Simulation summary

Li2AgSn2 [I41/amd] by PBEsol+SOC => electrical resistivity at 300 K 17.0 micro-ohm cm
cubic SnNa8Sb4 [Fd-3m] by r2SCAN+rVV10 and r2SCAN => conduction-band Fröhlich electron–phonon coupling constant 0.551, polaron binding energy for electrons 12 meV, polaronic electron mass 0.20 mₑ, Fröhlich electron-phonon coupling parameter for holes 1.62, hole polaron stabilization energy 35 meV, average longitudinal optical (LO) phonon energy 21 meV